Calculated properties

4H-SiC [P63mc], interstitial Fe, 4H polytype, charge 0, spin 1, about C3v symmetry, nucleus: C with 4 Si at 1.81 to 1.96 Å and 1 Fe at 2.05 Å, 2.05 Å from the atom with the most spin, mean of 3 alike
functional: DD-PBE0 on HSE06 geometries
isotropic ¹³C hyperfine coupling a: -1.28 MHz
axial ¹³C hyperfine coupling b (A∥ = a + 2b): 1.76 MHz
net spin on the atom (in its Voronoi cell): 0.014 electrons